{"compound": "MgPdSn₃", "space_group": "C2/m, No. 12", "method": "r²SCAN", "lightness (L*)": 87, "CIELAB a*": -1, "b*": 1, "C* value in CIELAB color space": 1}